Computed values

| crystal | system | method | remark | vacuum work function [eV] |
|---|---|---|---|---|
| TaS2 | sheet, two layers, parallel, S over Ta | rev-vdW-DF2 | - | 5.30 |
| NbS2 | sheet | GGA-PBE | - | 5.41 |
| C | free-standing 2D crystal | rev-vdW-DF2 | doubtful | 4.40 |
| HfSTe | free-standing 2D crystal | GGA-PBE | - | 4.72 |